First-principles data

compound	symmetry	case	method	mean relative phonon linewidth at 300 K (BTE, PBEsol) [%]	relative contribution of phonon coherences to the lattice thermal conductivity at 300 K (BTE, PBEsol) [%]
CdCu2S3SeSn	Cm	temperature: 300	Boltzmann equation in PBEsol	2.75	1.71
GdScO3 (gadolinium scandium oxide)	P63cm	temperature: 300, grain: 20	Boltzmann equation in PBEsol	1.72	5.84